Calculated properties

| Compound | Case | Theory | Remark | ΔE, separated reactants → adsorbed products [eV] |
|---|---|---|---|---|
| bare Ru(0001) slab | reaction RuO4 → RuO3* + O* at a full inhibitor layer of isopropanol (bound by iPrOH → C3H7O* + ½ H2; 3.8 per nm²), less one molecule per cell,, surface cell area 1.57 nm² | optB88-vdW//r2SCAN+rVV10 | not checked against measurements; its electronic state is in doubt | -4.88 |